| crystal | symmetry | system | functional | remark | result |
|---|---|---|---|---|---|
| single-silanol-terminated (101) surface of α-cristobalite SiO2 with a hydroxyl density of 4.9 nm⁻² | - | etch step (*O)SnF3 + HF(g) + H2O(g) → *OH + H2O(g) + SnF4(g) (HF breaking the last Sn-O back bond, with H2O as the proton's relay; once the site has reacted with 2 HF; Sn in place of the reacting Si atom; the site also has a dative bond to *OH), 1.63 nm² cell | HSE06-D3(BJ)//r2SCAN+rVV10 | r2SCAN+rVV10 missed its lab check on barriers; a barrierless path may exist; a higher saddle may lie on the way; the saddle covers only a later part of the step | transition-state energy relative to the separated reactants -0.41 eV |
| Sc+V co-substituted ZrO2 with the tetragonal P42/nmc structure (cation-site fractions: 6.25% Sc, 6.25% V) | - | stress-free, one quasi-random Zr28Sc2V2O64 cell | r2SCAN+rVV10 | - | volume per cation 33.55 Å3 |
| isolated neutral Se–Sb diatomic system | - | lowest electronic state found, spin-unrestricted | scalar-relativistic r2SCAN | - | difference between the numbers of majority- and minority-spin electrons at 0.8 Å 1; difference between the numbers of majority- and minority-spin electrons at 0.9 Å 1; difference between the numbers of majority- and minority-spin electrons at 1 Å 1; difference between the numbers of majority- and minority-spin electrons at 1.1 Å 1; difference between the numbers of majority- and minority-spin electrons at 1.2 Å 1; difference between the numbers of majority- and minority-spin electrons at 1.3 Å 1 |
| uncovered (111) face of copper | - | surface Cu atom (bonded to 9 Cu, and to P of the adsorbate; 0.1 Å above the adsorbate-free surface's top heavy atom) beside intact adsorbed PMe3, coverage 1.14 per nm² | r2SCAN+rVV10 | - | Cu-Cu bond length (min) 2.54 angstrom; largest bonded Cu–Cu distance 2.59 angstrom; surface–adsorbate Cu–P bond length 2.23 angstrom |
| hafnon (HfSiO4) | - | O vacancy defect paired with an O vacancy defect (VO–VO), charge 0, atom: O with 1 Si at 1.64 Å and 2 Hf at 2.11 to 2.20 Å, 2.4 Å from the defect | r2SCAN ΔSCF | such values missed their lab check | O 1s core-electron binding energy shift (ΔCEBE) relative to the pristine lattice 0.13 eV; initial-state term of ΔEB(O 1s) (defective minus perfect crystal) 0.27 eV; screening contribution to the O 1s binding-energy shift with respect to the pristine crystal -0.14 eV |
| diamond cubic Si | Fd-3m, no. 227 | In at a substitutional site paired with interstitial H (In_{Si}–H_{i}), charge 0, C1 but nearly Cs symmetry | HSE06 at r2SCAN's lattice | - | length of the H–Si bond at the defect center in a supercell of 64 lattice sites with single-k-point sampling 1.490 angstrom |
| clean (110) facet of W | - | tricarbonyl(trimethylenemethane)ruthenium adsorbed on a full inhibitor layer of aniline (bound by aniline → C6H6N* + ½ H2; 2.0 per nm²), less one molecule per cell,, 1.48 nm² cell, gas at 10 Pa | transition-state theory on rev-vdW-DF2//r2SCAN+rVV10 | not checked against measurements; the adsorbed molecule has taken so much charge that it has all but reacted; with estimated vibrations | common logarithm of the fraction of sites occupied by the intact molecule at equilibrium at 250 °C, disregarding reactions 0.0 |
| Σ17 [1-10] symmetric tilt grain boundary on the (223) plane of diamond-type C | - | - | r2SCAN | from thin grains and few k-points, so it can be tenths of an eV off; a lower structure may exist | calculated band gap 4.42 eV |
| Ge+Ti co-substituted ZrO2 with the tetragonal P42/nmc structure (cation-site fractions: 3.12% Ge, 3.12% Ti) | - | stress-free, one quasi-random Zr30GeTiO64 cell | r2SCAN+rVV10 | not checked against measurements | smallest pseudocubic lattice constant 5.071 angstrom; intermediate pseudocubic lattice parameter 5.072 angstrom; largest of the three pseudocubic cell lengths 5.205 angstrom |
| amorphous In2O3 | - | O atom (bonded to 4 In at 2.04 to 2.29 Å), defect-free, quenched sample 1 | HSE06 on r2SCAN geometries | such values missed their lab check; a learned potential made the glass | electric quadrupole coupling constant C_Q of the O-17 nucleus -4.11 MHz |
| Al substituting for N in a TiN(001)/monoclinic HfO2(010)/TiN(001) stack carrying 7.5 extra O atoms per nm² | - | in the electrode's outer plane at interface 1, at a site bonded to 5 Ti, 9.4×10¹³ per cm² | r2SCAN | one site in one model; the defect moves or rebonds away from this site; includes another atom's leaving its site | shortest bond length of the Al atom, to O 1.85 angstrom; Bader charge of the Al atom 2.54 e |
| gas-phase ion-pair formation e⁻ + GaCl2(NHtBu) → GaCl2⁻ + NHtBu⁺ (rearranged) + e⁻ | - | - | r2SCAN-D4//ωB97X-D3(BJ) | not checked against measurements | thermochemical threshold at 0 K 5.31 eV |
| the reaction CCCC* → 2 C2* on Si-terminated tetragonal WSi2(112) | - | - | harmonic transition-state theory on RPBE//rev-vdW-DF2 | the saddle has no imaginary mode on a rigid slab; the surface itself rearranges | log10 k_fwd (s⁻¹) at 200 °C -5.4; log10 k_fwd (s⁻¹) at 300 °C -2.0; log10 k_fwd (s⁻¹) at 400 °C 0.4; log10 kb (s⁻¹ per site, unit coverages) at 300 °C 3.4 |
| HfZrO4 | Pc | C on O's site next to a vacancy of O, polar orthorhombic phase, Hf and Zr in alternate (001) planes, charge -2, on the O site with 2 Hf at 2.13 to 2.25 Å and 2 Zr at 2.13 to 2.26 Å and the O site with 2 Hf at 2.12 to 2.24 Å and 2 Zr at 2.15 to 2.26 Å, atom: O with 1 Hf at 2.10 Å and 2 Zr at 2.12 Å, 2.9 Å from the defect | PBEsol ΔSCF on r2SCAN geometries | such values missed their lab check | ΔEB(O 1s) relative to the same site in the perfect lattice -0.51 eV; O 1s core-level shift with respect to the site-averaged pristine bulk value -0.73 eV |
| clean (0001) facet of Ru | - | reaction Ru(dmbd)(CO)3 → C9H9O3Ru* + H* (by C-H scission; Ru(dmbd)(CO)3 = tricarbonyl(2,3-dimethylbutadiene)ruthenium) at a full inhibitor layer of acetylacetone (enol) (bound by Hacac → C5H7O2* + ½ H2; 2.5 per nm²), less one molecule per cell,, 1.57 nm² cell | r2SCAN+rVV10 | not checked against measurements; the inhibitors move aside, over an unknown barrier | transition-state energy relative to the separated reactants -0.62 eV; ETS − EIS, with the adsorbed state as initial state (IS) 0.41 eV; shift of the transition-state energy by the inhibitor, inhibited less uninhibited surface, each at its best site 3.23 eV; adsorbed-product state energy with respect to the isolated reactants -1.39 eV |
| the gas-phase dissociative electron attachment e⁻ + RhBr4 → RhBr3⁻ + Br | - | - | CCSD(T)//ωB97X-D3(BJ) | not checked against measurements; a large triples correction; a ground state's spin is unsure | thermochemical threshold at 0 K -2.42 eV |
| PbSr2Ge2 | Cmmm, no. 65 | r2SCAN structure, axes a < c < b | HSE06 | - | ballistic conductance per unit area across the (001) plane 0.282 ×10¹⁵ S/m²; ballistic conductance per unit area across the (100) plane 0.316 ×10¹⁵ S/m²; ballistic conductance per unit area across the (010) plane 0.252 ×10¹⁵ S/m²; ballistic conductance per unit area across the (110) plane 0.325 ×10¹⁵ S/m²; ballistic conductance per unit area across the (101) plane 0.345 ×10¹⁵ S/m²; ballistic conductance per unit area across the (011) plane 0.295 ×10¹⁵ S/m² |
| LaCl2⁻ formation through loss of neutral NCO in DEA to gaseous LaCl2(NCO) | - | - | PBE0-D3(BJ)//ωB97X-D3(BJ) | not checked against measurements | thermochemical threshold at 0 K 4.04 eV |
| single H atom inserted into amorphous Ni50Zr50 | - | mean over cells, without zero-point energy | PBEsol on rescaled r2SCAN geometries | the same calculation in r2SCAN missed its lab check on diffusion barriers; the glass itself settled at a site, which makes this unsure; a learned potential made the glass | solution energy per atom at the energetically most favourable site, relative to H2(g) -0.95 eV |
| In | I4/mmm | cleavage on the (110) plane, body-centred tetragonal structure, cut between atomic planes 2.28 Å apart | r2SCAN | in r2SCAN the structure is unstable, or nearly so, even before it's strained | unrelaxed separation energy at an opening displacement of 0.15 Å 0.019 J m-2; unrelaxed separation energy at an opening displacement of 0.3 Å 0.068 J m-2; unrelaxed separation energy at an opening displacement of 0.45 Å 0.133 J m-2; unrelaxed separation energy at an opening displacement of 0.6 Å 0.205 J m-2; unrelaxed separation energy at an opening displacement of 0.8 Å 0.298 J m-2; unrelaxed separation energy at an opening displacement of 1.05 Å 0.405 J m-2 |
| perovskite compound CaTiO3 | - | (110) film at -2% biaxial strain, space group Pnma, pseudocubic axes a ≤ b, single domain at 0 K and fixed strain | PBEsol | the same calculation in r2SCAN+rVV10 missed its lab check; a very soft mode makes the permittivity uncertain normal to the film; functionals disagree over twofold along one direction; r2SCAN+rVV10 overestimates undoped CaTiO3's permittivity | isotropic average of the static dielectric tensor 1330; out-of-plane ε(0) 2270; static dielectric constant along a 1950; εb(0) 1950; static dielectric constant along c 89.8 |
| zincblende InAs | - | Sc incorporated on the In sublattice (ScIn), neutral, 1e20 defects/cm³ | PBEsol (partly with r2SCAN force constants) + T-matrix and Boltzmann transport | the same calculation in r2SCAN missed its lab check; the host's gap nearly or wholly closes in this functional | mean phonon-defect scattering rate at 0.5 THz (force-constant perturbation only) 0.26 ns⁻¹; mean phonon-defect scattering rate at 1 THz (force-constant perturbation only) 12 ns⁻¹; mean phonon-defect scattering rate at 1.5 THz (force-constant perturbation only) 41 ns⁻¹; mean phonon-defect scattering rate at 2 THz (force-constant perturbation only) 20 ns⁻¹ |
| NH2/NH-terminated amorphous Si3N4 (4.3 NH2/nm², 4.3 NH/nm²) | - | tricarbonyl(trimethylenemethane)ruthenium adsorbed on a full inhibitor layer of acetic acid (bound by AcOH + NH2* → C2H3O2* + NH3; 4.3 per nm²), 1.16 nm² cell | optB88-vdW//r2SCAN+rVV10 | not checked against measurements; one patch of a glass that a learned potential made; the slab has a lower form | molecular adsorption energy (negative if bound) -0.83 eV |
| SiBr2N(CH3)2(a) → SiBrN(CH3)2(a) + Br(a) on the Si-terminated (112) face of the tetragonal polymorph of MoSi2 | - | - | optB88-vdW//rev-vdW-DF2 | not checked against measurements | ΔE_rxn (species adsorbed separately) -0.18 eV |